Simulation summary

Within AM05, the neutral point defect Mg(Au) in Mg7Au2In in I4/mmm, tetragonal (50-atom host supercell, chemical potentials taken from the elemental phases) (remark: doubtful: it includes the strain energy of another functional's geometry) is found to have a formation energy of 2.13 eV. Within SOGGA, the La6BiSe5(010) surface in C2/m, monoclinic (19.5 Å thin film) is found to have a work function of 2.34 eV. The (010) surface of YNiAl3 in Pnma (4.0 Å film) was studied in rev-vdW-DF2, where its density of states within about 0.2 eV of the Fermi level equals 0.971 states/eV per atom. Within rev-vdW-DF2, W2ReMo2S6Se4 in Cm, monoclinic is found to have a theoretical band gap of 0.00 eV. The neutral point defect V(Au) in AuAg4Ga in Amm2, orthorhombic (36-atom host supercell, chemical potentials taken from the elemental phases) was studied in PBEsol, where its formation energy equals 1.06 eV. The (001) surface of ScPd4As2 in P42/mnm (4.0 Å film) was studied in PET-OMAD-S (machine-learned potential), where its surface energy equals 1.17 J/m2. Within PET-OMat-S (machine-learned potential), Hg substituting for Zn in Ag2ZnGeS4 in Pmn21 (1 in 4) is found to have a substitution energy of 1.31 eV. Within r2SCAN+SOC, the Ba2TiSe4(100) surface in I4/mmm, tetragonal (4.9 Å thin film) is found to have a theoretical smallest direct gap of 1.262 eV. Within PBEsol, the neutral point defect V(Sn) (6-fold site) in Pd2AuSn4 in R-3m, rhombohedral (28-atom supercell) is found to have a density of states within about 0.4 eV of the Fermi level of 0.378 states/eV per atom. Within revTPSS, the point defect Sb(Pb) (next to 6 S) in MgPb3S2Se2 in R3m, rhombohedral (1/12 substitution) (remark: doubtful: it includes the strain energy of another functional's geometry) is found to have a substitution energy of 1.50 eV. The point defect Zn(Ga) in D03 Fe3Ga in Fm-3m, cubic (1/8 substitution) was studied in PBEsol, where its density of states within about 0.4 eV of the Fermi level equals 1.013 states/eV per atom, its spin polarisation near the Fermi level equals -24.94 %, its net spin moment of the cell equals 47.79 μB and its largest spin moment on one atom equals 2.390 μB. Within optB88-vdW, the point defect Bi(Te) in AgCu2SbTe4 in I-42m, tetragonal (1/20 substitution) is found to have a density of states within about 0.4 eV of the Fermi level of 0.383 states/eV per atom. The neutral point defect V(Cs) in CsNa2SbSe4 in I-42m, tetragonal (32-atom host supercell, chemical potentials taken from the elemental phases) was studied in r2SCAN+D3(BJ), where its formation energy equals 4.52 eV. Within r2SCAN, Mn4Ru4Rh4SiGe3 in P-43m, cubic is found to have a density of states within about 0.4 eV of the Fermi level of 0.466 states/eV per atom, a spin polarisation near the Fermi level of 87.35 % and a largest spin moment on one atom of 3.756 μB. the TiNbGe(10-10) surface in P-62m, hexagonal (17.8 Å thin film) was studied in WC (remark: doubtful: it includes the strain energy of another functional's geometry), where its surface energy equals 2.43 J/m2. The neutral point defect S(W) in Ta2WMoS8 in P3m1, trigonal (48-atom host supercell, chemical potentials taken from the elemental phases) was studied in r2SCAN+SOC (remark: doubtful: it includes the strain energy of another functional's geometry), where its formation energy equals 6.44 eV.